Simulation summary

C17H14ClNO (space group P21) | r²SCAN+rVV10 shifted to the HSE06 gap | onset of direct absorption at 1 per μm: 4.33 eV | calculated onset above band gap: 0.08 eV | onset of direct absorption at 10 per μm: 4.47 eV | direct absorption at 589 nm: 0.00 per μm | efficiency of an ideal solar cell 0.5 μm thick by direct absorption: 0.0 %
Y2CoRu3 (space group R-3m) | DFT-r2SCAN | plasma frequency: 3.78 eV | rms Fermi velocity: 3.76 ×10⁵ m/s | resistivity times mean free path: 14.6 ×10⁻¹⁶ Ω m² | lowest plasma frequency: 2.48 eV | highest plasma frequency: 4.28 eV | resistivity times mean free path along best axis: 11.8 ×10⁻¹⁶ Ω m²